gaseous MoH2Cl3, name: trichlorodihydridomolybdenum by binary-encounter-Bethe (BEB) theory on Hartree-Fock orbitals with an ωB97M-V threshold (remark: not checked against measurements; Hartree-Fock's electronic state may differ from DFT's) => total electron-impact ionization cross section at 70 eV 14.0 Å², total electron-impact ionization cross section at 100 eV 13.5 Å², total electron-impact ionization cross section at 200 eV 10.7 Å², total electron-impact ionization cross section at 500 eV 6.20 Å², total electron-impact ionization cross section at 1000 eV 3.75 Å²
gaseous Si(GeH3)(OMe)3, name: (germyl)trimethoxysilane by binary-encounter-Bethe (BEB) theory on Hartree-Fock orbitals with an ωB97M-V threshold (remark: not checked against measurements) => total electron-impact ionization cross section at 70 eV 18.9 Å², total electron-impact ionization cross section at 100 eV 18.7 Å², total electron-impact ionization cross section at 200 eV 15.2 Å², total electron-impact ionization cross section at 500 eV 9.04 Å², total electron-impact ionization cross section at 1000 eV 5.51 Å²
gaseous TiCl3(NH3), name: amminetrichlorotitanium by binary-encounter-Bethe (BEB) theory on Hartree-Fock orbitals with an ωB97M-V threshold (remark: not checked against measurements; its ionization threshold is unsure; Hartree-Fock's electronic state may differ from DFT's) => total electron-impact ionization cross section at 70 eV 15.4 Å², total electron-impact ionization cross section at 100 eV 14.9 Å², total electron-impact ionization cross section at 200 eV 11.8 Å², total electron-impact ionization cross section at 500 eV 6.89 Å², total electron-impact ionization cross section at 1000 eV 4.17 Å²
gaseous FeI(CO)4, name: tetracarbonyliodoiron by binary-encounter-Bethe (BEB) theory on Hartree-Fock orbitals with an ωB97M-V threshold (remark: not checked against measurements; Hartree-Fock's electronic state may differ from DFT's) => total electron-impact ionization cross section at 70 eV 16.9 Å², total electron-impact ionization cross section at 100 eV 17.0 Å², total electron-impact ionization cross section at 200 eV 14.4 Å², total electron-impact ionization cross section at 500 eV 8.99 Å², total electron-impact ionization cross section at 1000 eV 5.61 Å²
gaseous SiHI, name: iodosilylene by binary-encounter-Bethe (BEB) theory on Hartree-Fock orbitals with an ωB97M-V threshold (remark: not checked against measurements) => total electron-impact ionization cross section at 70 eV 9.35 Å², total electron-impact ionization cross section at 100 eV 8.44 Å², total electron-impact ionization cross section at 200 eV 6.01 Å², total electron-impact ionization cross section at 500 eV 3.25 Å², total electron-impact ionization cross section at 1000 eV 1.90 Å²
gaseous MnI(CO)3, name: tricarbonyliodomanganese by binary-encounter-Bethe (BEB) theory on Hartree-Fock orbitals with an ωB97M-V threshold (remark: not checked against measurements; its ionization threshold is unsure; Hartree-Fock's electronic state may differ from DFT's; a ground state's spin is unsure) => total electron-impact ionization cross section at 70 eV 15.2 Å², total electron-impact ionization cross section at 100 eV 15.1 Å², total electron-impact ionization cross section at 200 eV 12.6 Å², total electron-impact ionization cross section at 500 eV 7.80 Å², total electron-impact ionization cross section at 1000 eV 4.85 Å²
gaseous GeF(OH)2, name: fluorodihydroxogermanium by binary-encounter-Bethe (BEB) theory on Hartree-Fock orbitals with an ωB97M-V threshold (remark: not checked against measurements) => total electron-impact ionization cross section at 70 eV 6.72 Å², total electron-impact ionization cross section at 100 eV 6.95 Å², total electron-impact ionization cross section at 200 eV 6.03 Å², total electron-impact ionization cross section at 500 eV 3.80 Å², total electron-impact ionization cross section at 1000 eV 2.37 Å²
gaseous Ta(NtBu)Br3, name: tribromo(tert-butylimido)tantalum by binary-encounter-Bethe (BEB) theory on Hartree-Fock orbitals with an ωB97M-V threshold (remark: not checked against measurements; Hartree-Fock's electronic state may differ from DFT's) => total electron-impact ionization cross section at 70 eV 27.3 Å², total electron-impact ionization cross section at 100 eV 26.2 Å², total electron-impact ionization cross section at 200 eV 20.4 Å², total electron-impact ionization cross section at 500 eV 11.8 Å², total electron-impact ionization cross section at 1000 eV 7.10 Å²
gaseous SnCl2(OEt), name: dichloro(ethoxo)tin by binary-encounter-Bethe (BEB) theory on Hartree-Fock orbitals with an ωB97M-V threshold (remark: not checked against measurements) => total electron-impact ionization cross section at 70 eV 15.9 Å², total electron-impact ionization cross section at 100 eV 15.4 Å², total electron-impact ionization cross section at 200 eV 12.2 Å², total electron-impact ionization cross section at 500 eV 7.09 Å², total electron-impact ionization cross section at 1000 eV 4.28 Å²
gaseous tBu-dad, name: 1,4-di-tert-butyl-1,4-diazabutadiene by binary-encounter-Bethe (BEB) theory on Hartree-Fock orbitals with an ωB97M-V threshold (remark: not checked against measurements) => total electron-impact ionization cross section at 70 eV 28.0 Å², total electron-impact ionization cross section at 100 eV 27.6 Å², total electron-impact ionization cross section at 200 eV 22.1 Å², total electron-impact ionization cross section at 500 eV 13.0 Å², total electron-impact ionization cross section at 1000 eV 7.92 Å²
gaseous RuH2(CO)4, name: tetracarbonyldihydridoruthenium by binary-encounter-Bethe (BEB) theory on Hartree-Fock orbitals with an ωB97M-V threshold (remark: not checked against measurements; Hartree-Fock's electronic state may differ from DFT's) => total electron-impact ionization cross section at 70 eV 14.9 Å², total electron-impact ionization cross section at 100 eV 15.3 Å², total electron-impact ionization cross section at 200 eV 13.1 Å², total electron-impact ionization cross section at 500 eV 8.19 Å², total electron-impact ionization cross section at 1000 eV 5.10 Å²
gaseous HfO, name: hafnium monoxide by binary-encounter-Bethe (BEB) theory on Hartree-Fock orbitals with an ωB97M-V threshold (remark: not checked against measurements; Hartree-Fock's electronic state may differ from DFT's) => total electron-impact ionization cross section at 70 eV 6.48 Å², total electron-impact ionization cross section at 100 eV 6.15 Å², total electron-impact ionization cross section at 200 eV 4.83 Å², total electron-impact ionization cross section at 500 eV 2.85 Å², total electron-impact ionization cross section at 1000 eV 1.73 Å²
gaseous BCl2(OPh), name: dichloro(phenoxy)borane by binary-encounter-Bethe (BEB) theory on Hartree-Fock orbitals with an ωB97M-V threshold (remark: not checked against measurements) => total electron-impact ionization cross section at 70 eV 20.3 Å², total electron-impact ionization cross section at 100 eV 19.9 Å², total electron-impact ionization cross section at 200 eV 15.9 Å², total electron-impact ionization cross section at 500 eV 9.39 Å², total electron-impact ionization cross section at 1000 eV 5.70 Å²
gaseous IrO2Br2, name: dibromodioxoiridium by binary-encounter-Bethe (BEB) theory on Hartree-Fock orbitals with an ωB97M-V threshold (remark: not checked against measurements; its ionization threshold is unsure; Hartree-Fock's electronic state may differ from DFT's) => total electron-impact ionization cross section at 70 eV 13.6 Å², total electron-impact ionization cross section at 100 eV 13.4 Å², total electron-impact ionization cross section at 200 eV 10.9 Å², total electron-impact ionization cross section at 500 eV 6.53 Å², total electron-impact ionization cross section at 1000 eV 4.00 Å²
gaseous SbHMe2, name: hydridodimethylantimony by binary-encounter-Bethe (BEB) theory on Hartree-Fock orbitals with an ωB97M-V threshold (remark: not checked against measurements) => total electron-impact ionization cross section at 70 eV 11.1 Å², total electron-impact ionization cross section at 100 eV 10.4 Å², total electron-impact ionization cross section at 200 eV 7.84 Å², total electron-impact ionization cross section at 500 eV 4.42 Å², total electron-impact ionization cross section at 1000 eV 2.63 Å²
gaseous GeH2(SiH3), name: dihydrido(silyl)germanium by binary-encounter-Bethe (BEB) theory on Hartree-Fock orbitals with an ωB97M-V threshold (remark: not checked against measurements) => total electron-impact ionization cross section at 70 eV 8.92 Å², total electron-impact ionization cross section at 100 eV 8.16 Å², total electron-impact ionization cross section at 200 eV 5.91 Å², total electron-impact ionization cross section at 500 eV 3.23 Å², total electron-impact ionization cross section at 1000 eV 1.90 Å²
gaseous B(SMe)3, name: tris(methanethiolato)borane by binary-encounter-Bethe (BEB) theory on Hartree-Fock orbitals with an ωB97M-V threshold (remark: not checked against measurements) => total electron-impact ionization cross section at 70 eV 21.4 Å², total electron-impact ionization cross section at 100 eV 20.3 Å², total electron-impact ionization cross section at 200 eV 15.5 Å², total electron-impact ionization cross section at 500 eV 8.83 Å², total electron-impact ionization cross section at 1000 eV 5.28 Å²
gaseous CuCl(N2), name: chloro(dinitrogen)copper by binary-encounter-Bethe (BEB) theory on Hartree-Fock orbitals with an ωB97M-V threshold (remark: not checked against measurements; Hartree-Fock's electronic state may differ from DFT's) => total electron-impact ionization cross section at 70 eV 8.68 Å², total electron-impact ionization cross section at 100 eV 8.81 Å², total electron-impact ionization cross section at 200 eV 7.65 Å², total electron-impact ionization cross section at 500 eV 4.99 Å², total electron-impact ionization cross section at 1000 eV 3.20 Å²
gaseous WHF, name: fluorohydridotungsten by binary-encounter-Bethe (BEB) theory on Hartree-Fock orbitals with an ωB97M-V threshold (remark: not checked against measurements; Hartree-Fock's electronic state may differ from DFT's) => total electron-impact ionization cross section at 70 eV 6.66 Å², total electron-impact ionization cross section at 100 eV 6.54 Å², total electron-impact ionization cross section at 200 eV 5.35 Å², total electron-impact ionization cross section at 500 eV 3.25 Å², total electron-impact ionization cross section at 1000 eV 2.00 Å²
gaseous Si(NH2)2, name: diamidosilicon by binary-encounter-Bethe (BEB) theory on Hartree-Fock orbitals with an ωB97M-V threshold (remark: not checked against measurements) => total electron-impact ionization cross section at 70 eV 8.48 Å², total electron-impact ionization cross section at 100 eV 8.13 Å², total electron-impact ionization cross section at 200 eV 6.33 Å², total electron-impact ionization cross section at 500 eV 3.67 Å², total electron-impact ionization cross section at 1000 eV 2.21 Å²
gaseous GeCl2(NH3), name: amminedichlorogermanium by binary-encounter-Bethe (BEB) theory on Hartree-Fock orbitals with an ωB97M-V threshold (remark: not checked against measurements) => total electron-impact ionization cross section at 70 eV 13.0 Å², total electron-impact ionization cross section at 100 eV 12.3 Å², total electron-impact ionization cross section at 200 eV 9.41 Å², total electron-impact ionization cross section at 500 eV 5.36 Å², total electron-impact ionization cross section at 1000 eV 3.20 Å²
gaseous GeMeBr2, name: dibromo(methyl)germanium by binary-encounter-Bethe (BEB) theory on Hartree-Fock orbitals with an ωB97M-V threshold (remark: not checked against measurements) => total electron-impact ionization cross section at 70 eV 14.0 Å², total electron-impact ionization cross section at 100 eV 13.1 Å², total electron-impact ionization cross section at 200 eV 9.82 Å², total electron-impact ionization cross section at 500 eV 5.50 Å², total electron-impact ionization cross section at 1000 eV 3.27 Å²
gaseous AuMe(PMe3), name: methyl(trimethylphosphine)gold by binary-encounter-Bethe (BEB) theory on Hartree-Fock orbitals with an ωB97M-V threshold (remark: not checked against measurements; Hartree-Fock's electronic state may differ from DFT's) => total electron-impact ionization cross section at 70 eV 21.2 Å², total electron-impact ionization cross section at 100 eV 20.6 Å², total electron-impact ionization cross section at 200 eV 16.4 Å², total electron-impact ionization cross section at 500 eV 9.62 Å², total electron-impact ionization cross section at 1000 eV 5.84 Å²
gaseous NbO(NH2)3, name: triamidooxoniobium by binary-encounter-Bethe (BEB) theory on Hartree-Fock orbitals with an ωB97M-V threshold (remark: not checked against measurements; Hartree-Fock's electronic state may differ from DFT's; a structure keeps a stray imaginary mode) => total electron-impact ionization cross section at 70 eV 12.9 Å², total electron-impact ionization cross section at 100 eV 12.9 Å², total electron-impact ionization cross section at 200 eV 10.6 Å², total electron-impact ionization cross section at 500 eV 6.44 Å², total electron-impact ionization cross section at 1000 eV 3.96 Å²
gaseous MnO(OH), name: hydroxooxomanganese by binary-encounter-Bethe (BEB) theory on Hartree-Fock orbitals with an ωB97M-V threshold (remark: not checked against measurements; its ionization threshold is unsure; Hartree-Fock's electronic state may differ from DFT's; spin-contaminated) => total electron-impact ionization cross section at 70 eV 5.98 Å², total electron-impact ionization cross section at 100 eV 6.22 Å², total electron-impact ionization cross section at 200 eV 5.56 Å², total electron-impact ionization cross section at 500 eV 3.63 Å², total electron-impact ionization cross section at 1000 eV 2.31 Å²
gaseous SbCl2(NMe2), name: dichloro(dimethylamido)antimony by binary-encounter-Bethe (BEB) theory on Hartree-Fock orbitals with an ωB97M-V threshold (remark: not checked against measurements) => total electron-impact ionization cross section at 70 eV 17.7 Å², total electron-impact ionization cross section at 100 eV 17.0 Å², total electron-impact ionization cross section at 200 eV 13.2 Å², total electron-impact ionization cross section at 500 eV 7.62 Å², total electron-impact ionization cross section at 1000 eV 4.58 Å²
gaseous Te(tBu)F, name: (tert-butyl)fluorotellurium by binary-encounter-Bethe (BEB) theory on Hartree-Fock orbitals with an ωB97M-V threshold (remark: not checked against measurements) => total electron-impact ionization cross section at 70 eV 15.8 Å², total electron-impact ionization cross section at 100 eV 15.3 Å², total electron-impact ionization cross section at 200 eV 12.2 Å², total electron-impact ionization cross section at 500 eV 7.14 Å², total electron-impact ionization cross section at 1000 eV 4.33 Å²
gaseous SiHBr2I, name: dibromoiodosilane by binary-encounter-Bethe (BEB) theory on Hartree-Fock orbitals with an ωB97M-V threshold (remark: not checked against measurements) => total electron-impact ionization cross section at 70 eV 15.6 Å², total electron-impact ionization cross section at 100 eV 14.5 Å², total electron-impact ionization cross section at 200 eV 10.7 Å², total electron-impact ionization cross section at 500 eV 5.92 Å², total electron-impact ionization cross section at 1000 eV 3.50 Å²
gaseous AsHMe2, name: dimethylarsine by binary-encounter-Bethe (BEB) theory on Hartree-Fock orbitals with an ωB97M-V threshold (remark: not checked against measurements) => total electron-impact ionization cross section at 70 eV 10.3 Å², total electron-impact ionization cross section at 100 eV 9.80 Å², total electron-impact ionization cross section at 200 eV 7.47 Å², total electron-impact ionization cross section at 500 eV 4.24 Å², total electron-impact ionization cross section at 1000 eV 2.53 Å²
gaseous PH2(OSiMe3), name: (trimethylsiloxy)phosphine by binary-encounter-Bethe (BEB) theory on Hartree-Fock orbitals with an ωB97M-V threshold (remark: not checked against measurements) => total electron-impact ionization cross section at 70 eV 16.7 Å², total electron-impact ionization cross section at 100 eV 16.2 Å², total electron-impact ionization cross section at 200 eV 12.7 Å², total electron-impact ionization cross section at 500 eV 7.40 Å², total electron-impact ionization cross section at 1000 eV 4.46 Å²
gaseous In(acac)3, name: tris(acetylacetonato)indium by binary-encounter-Bethe (BEB) theory on Hartree-Fock orbitals with an ωB97M-V threshold (remark: not checked against measurements) => total electron-impact ionization cross section at 70 eV 44.8 Å², total electron-impact ionization cross section at 100 eV 44.8 Å², total electron-impact ionization cross section at 200 eV 37.1 Å², total electron-impact ionization cross section at 500 eV 22.5 Å², total electron-impact ionization cross section at 1000 eV 13.9 Å²
gaseous GaCl(PH3), name: chloro(phosphine)gallium by binary-encounter-Bethe (BEB) theory on Hartree-Fock orbitals with an ωB97M-V threshold (remark: not checked against measurements) => total electron-impact ionization cross section at 70 eV 11.4 Å², total electron-impact ionization cross section at 100 eV 10.7 Å², total electron-impact ionization cross section at 200 eV 8.23 Å², total electron-impact ionization cross section at 500 eV 4.82 Å², total electron-impact ionization cross section at 1000 eV 2.96 Å²